{"compound": "amorphous SiO2 with 4.1 OH/nm²", "system": "reaction O-[C3H9Si]* + InCp → O-In* + [C3H9Si]C5H5 (InCp = (cyclopentadienyl)indium) at a full inhibitor layer of (dimethylamino)trimethylsilane (bound by SiMe3(NMe2) + H* → SiC3H9* + C2H7N; 2.8 per nm²), less one molecule per cell,, 1.45 nm² slab cell, gas phase at 10 Pa", "method": "transition-state theory on optB88-vdW//r²SCAN+rVV10", "remark": "not checked against measurements; one patch of a glass that a learned potential made; the slab has a lower form; with estimated vibrations", "log10 of the rate constant of the reaction from the adsorbed state in s⁻¹ (250 °C)": -11.6}